First-principles data

Calculations on scandium lead tantalum oxide (ScPb₂TaO₆) [Pmm2, #25] (-2% strain applied along the [001] axis) with GGA-PBE yield a longest Sc–X distance (X = first-shell neighbor) of 2.192 Å and a ⟨ε_⊥⟩ of 0.492 %.
With GGA-PBEsol, we obtain for lutetium scandium tantalum oxide (LuScTa₂O₈) [P2, #3] (-2.25% biaxial strain parallel to (001)) a longest Sc–X distance (X = first-shell neighbor) of 2.140 Å and a (001) out-of-plane strain of 1.693 %.
With GGA-PBEsol, we obtain for intermetallic Mg₂ScTa [Pmm2, #25] (+2.4% biaxial strain parallel to (001)) a longest Sc–X distance (X = first-shell neighbor) of 3.215 Å and a (001) out-of-plane strain of -1.971 %.
With GGA-PBEsol, we obtain for scandium aluminum oxide (ScAlO₃) [C2/m, #12] (-0.8% biaxial strain parallel to (001)) a longest Sc–X distance (X = first-shell neighbor) of 2.162 Å and a (001) out-of-plane strain of 0.503 %.
With GGA-PBEsol, we obtain for scandium tantalum oxide (ScTaO₄) [Cmmm, #65] (-1.6% biaxial strain parallel to (001)) a longest Sc–X distance (X = first-shell neighbor) of 2.107 Å and a (001) out-of-plane strain of 1.005 %.
With GGA-PBE, we obtain for scandium lead sulfide (Sc₂PbS₄) [Pnma, #62] (+3% strain applied along the [001] axis) a longest Sc–X distance (X = first-shell neighbor) of 2.676 Å and a ⟨ε_⊥⟩ of -0.930 %.
Calculations on scandium lead niobium oxide (ScPb₂NbO₆) [Pmm2, #25] (-1.5% biaxial strain parallel to (010)) with GGA-PBE yield a longest Sc–X distance (X = first-shell neighbor) of 2.175 Å and a (010) out-of-plane strain of 1.082 %.
Calculations on yttrium scandium indium nitride (YSc₂InN₄) [Cm, #8] (+1% strain applied along the [100] axis) with GGA-PBEsol yield a longest Sc–X distance (X = first-shell neighbor) of 2.382 Å and a ⟨ε_⊥⟩ of -0.201 %.
Calculations on GeSc₂Se₂Te₂ [Imm2, #44] with GGA-PBEsol yield a longest Sc–X distance (X = first-shell neighbor) of 2.911 Å.
Calculations on yttrium scandium nitride (YSc₂N₃) [C2/m, #12] (-0.75% strain applied along the [010] axis) with DFT-LDA yield a longest Sc–X distance (X = first-shell neighbor) of 2.292 Å and a ⟨ε_⊥⟩ of 0.156 %.
Calculations on ordered Sc₀.₇₅Al₀.₂₅N [Pm, #6] (-1% biaxial strain parallel to (010)) with GGA-PBE yield a longest Sc–X distance (X = first-shell neighbor) of 2.295 Å and a (010) out-of-plane strain of 1.176 %.
With GGA-PBEsol, we obtain for yttrium scandium aluminum nitride (YScAlN₃) [Imm2, #44] (-2% biaxial strain parallel to (010)) a longest Sc–X distance (X = first-shell neighbor) of 2.358 Å and a (010) out-of-plane strain of 1.468 %.
With GGA-PBE, we obtain for yttrium scandium nitride (Y₂Sc₃N₅) [C2/m, #12] (-0.75% biaxial strain parallel to (001)) a longest Sc–X distance (X = first-shell neighbor) of 2.354 Å and a (001) out-of-plane strain of 0.393 %.
Calculations on scandium gallium aluminum nitride (ScGaAl₂N₄) [Pm, #6] (+0.8% biaxial strain parallel to (001)) with GGA-PBE yield a longest Sc–X distance (X = first-shell neighbor) of 2.154 Å and a (001) out-of-plane strain of -0.626 %.
With GGA-PBE, we obtain for barium scandium indium silicide (BaScInSi₂) [Cmmm, #65] (+1.2% biaxial strain parallel to (001)) a longest Sc–X distance (X = first-shell neighbor) of 2.860 Å and a (001) out-of-plane strain of -1.575 %.
With r2SCAN+D3(BJ), we obtain for ScHO2 [Cmc21] a longest Sc–X distance (X = first-shell neighbor) of 2.154 Å.